Calculated properties

[r2SCAN] Nb11RuBi4O36 [P-1]: largest atomic moment = 1.46 μB, magnetisation = 0.00 T, lead of parallel spins over the best other order = -12 meV per magnetic atom
[r2SCAN] Heusler Co2MnSb [Fm-3m]: density = 9.18 g/cm³, energy above competing phases = -22 meV/atom, cohesive energy = 3.97 eV/atom, states at Fermi level = 0.20 per eV per atom
[r2SCAN] YNi2Zn3 [P6/mmm], (30-31) surface, no spin: surface energy = 1.51 J/m2
[HSE06] K12SiTe3F10 [Cmmm]: calculated band gap = 3.42 eV
[r2SCAN] Ni4ScThLa2 [P2_1/m]: magnetic moment = 0.00 μB/atom
[r2SCANh] TiLi5N3 [Imm2]: volume = 9.3 Å³/atom
[r2SCAN] Pt2Mn9B8 [I-4m2]: largest atomic moment = 3.94 μB, magnetisation = 1.00 T, size of the spin polarisation at Fermi level = 8 %, lead of parallel spins over the best other order = -20 meV per magnetic atom
[r2SCAN+rVV10] Mg4As2O [I4/mmm]: volume = 16.2 Å³/atom
[r2SCAN+rVV10] TiTe4 [P4/mcc]: formation energy = -0.47 eV/atom
[r2SCAN] BaScHf2N4 [P4/nmm]: magnetic moment = 0.00 μB/atom
[r2SCAN+rVV10] Cd4SiTe6 [Cc]: volume = 32.3 Å³/atom
[r2SCAN] Si2O3Se [Ima2], (310)-oriented surface (remark: may be polar): surface energy = 1.15 J/m2